Computed values

r2SCAN meta-GGA gives Sr₂NiAgAs₂ (P6̄m2, hexagonal) a magnetisation of 0.012 T and a spin polarisation at Fermi level of -49 %.

r2SCAN meta-GGA predicts that MnNiRhSn (I4̄m2, tetragonal) has a magnetisation of 0.96 T and a spin polarisation at Fermi level of 15 %. In experiments on MnNiRhSn (L2_1 Heusler, Fm-3m), the saturation moment per atom is 1.01 μB.

r²SCAN+rVV10 predicts that AgMnP₂Se₆ (C2, monoclinic) has a magnetisation of 0.20 T and a spin polarisation at Fermi level of 100 %.

r²SCAN+U predicts that K₂SrNpF₈ (Pmmm, orthorhombic) has a magnetisation of 0.17 T.

r2SCAN meta-GGA predicts that CoNi5 (P-6m2) has a magnetisation of 1.02 T and a spin polarisation at Fermi level of -77 %.

r2SCAN meta-GGA gives MoCo₂Zn (Fm3̄m, cubic) a magnetisation of 0.48 T and a spin polarisation at Fermi level of 72 %.

r2SCAN meta-GGA gives Na₃Cr₂TiSe₆ (C2/m, monoclinic) a magnetisation of 0.32 T.

r2SCAN meta-GGA predicts that LaYAl2 (Amm2) has a magnetisation of 0.034 T and a spin polarisation at Fermi level of 2 %.

r²SCAN+rVV10 predicts that Ta₂VSe₂S₄ (R3m, rhombohedral) has a magnetisation of 0.15 T and a spin polarisation at Fermi level of -47 %.

r2SCAN meta-GGA predicts that YMnRuC2 (I-4m2) has a magnetisation of 0.43 T and a spin polarisation at Fermi level of -8 %.

r2SCAN meta-GGA predicts that Sr₂La₃Sn₄ (P2₁/c, monoclinic) has a magnetisation of 0.035 T and a spin polarisation at Fermi level of 55 %.

r2SCAN meta-GGA predicts that Rb2GdF6 (P-62m) has a magnetisation of 0.62 T and a spin polarisation at Fermi level of -81 %.

r²SCAN+U gives TlCeCoF₆ (P3̄1c, trigonal) a magnetisation of 0.27 T.

r2SCAN meta-GGA predicts that SrNi₂In (Pmma, orthorhombic) has a magnetisation of 0.033 T and a spin polarisation at Fermi level of -14 %.

r2SCAN meta-GGA predicts that Fe₅Ge (Cmmm, orthorhombic) has a magnetisation of 2.10 T and a spin polarisation at Fermi level of -42 %.

r2SCAN meta-GGA gives Ti₂V₄Fe₃C₃ (C2/c, monoclinic) a magnetisation of 0.44 T and a spin polarisation at Fermi level of 17 %.

r2SCAN meta-GGA gives CoNi2Zn3 (Cmmm) a magnetisation of 0.24 T and a spin polarisation at Fermi level of -12 %.

r2SCAN meta-GGA gives Co₆ZnP₄ (P6̄m2, hexagonal) a magnetisation of 0.18 T and a spin polarisation at Fermi level of 16 %.

r²SCAN+rVV10 gives Rb₂BaPaS₄ (P2/m, monoclinic) a magnetisation of 0.047 T.

r2SCAN meta-GGA predicts that Sc₆PdSn₂ (P6̄2m, hexagonal) has a magnetisation of 0.23 T and a spin polarisation at Fermi level of 51 %.

r²SCAN+U gives CrMoO₄ (Cmmm, orthorhombic) a magnetisation of 0.73 T.

r2SCAN meta-GGA predicts that TlPuV₂O₈ (C2/m, monoclinic) has a magnetisation of 0.16 T.

r²SCAN+U predicts that K₃VF₆ (C2/m, monoclinic) has a magnetisation of 0.14 T.

r2SCAN meta-GGA predicts that Sc₆RhSe₂ (P6̄2m, hexagonal) has a magnetisation of 0.053 T and a spin polarisation at Fermi level of -7 %.

r2SCAN meta-GGA gives Ni₁₃Ga₂ (P1̄, triclinic) a magnetisation of 0.49 T and a spin polarisation at Fermi level of -62 %.

r2SCAN meta-GGA gives La₃Mg₂Rh₃ (P6₃/mcm, hexagonal) a magnetisation of 0.040 T and a spin polarisation at Fermi level of -3 %.

r2SCAN meta-GGA gives Sc₆PtTe₂ (P6̄2m, hexagonal) a magnetisation of 0.033 T and a spin polarisation at Fermi level of -16 %.

r²SCAN+rVV10 gives PaHICl (R3m) a magnetisation of 0.24 T and a spin polarisation at Fermi level of 100 %.

r²SCAN+U gives AgPuF₅ (C2/c, monoclinic) a magnetisation of 0.46 T.

r2SCAN meta-GGA gives CrCoSi₂ (P2₁, monoclinic) a magnetisation of 0.21 T and a spin polarisation at Fermi level of -37 %.

r2SCAN meta-GGA predicts that NiPt (P1, triclinic) has a magnetisation of 0.54 T and a spin polarisation at Fermi level of -62 %. As measured, NiPt (disordered, Fm-3m) has a saturation moment per atom of 0.25 μB (disordered, vibrating sample magnetometer).

r2SCAN meta-GGA gives Ag₃ScF₇ (Cm, monoclinic) a magnetisation of 0.075 T and a spin polarisation at Fermi level of -100 %.